DD-r2SCAN predicts that hydrogen in an interstitial position paired with a substitutional silver dopant in Si (μ_tot(q = +1) = 1 μB, μ_tot(q = 0) = 2 μB) (remark: the spin is unsure; from an extrapolated curve; such barriers missed their lab check, and real ones can be far lower) has a ΔEb for hole capture, q = 0 (classical, from potential energy curves along the configuration coordinate) of 0.02 eV.
HSE06 hybrid DFT predicts that interstitial Co in α-Al2O3 in R-3c (net spin 3 μB at charge +2 and 2 μB at charge +1) (remark: such barriers missed their lab check, and real ones can be far lower) has a classical electron-capture energy barrier from the crossing of the configuration-coordinate curves, initial charge +2 of 2.35 eV, a Marcus electron-capture barrier, q = +2 of 2.15 eV, a ΔEb for hole capture, q = +1 (classical, from potential energy curves along the configuration coordinate) of 1.11 eV and a Marcus activation energy for hole capture by the defect in charge state +1 of 1.09 eV.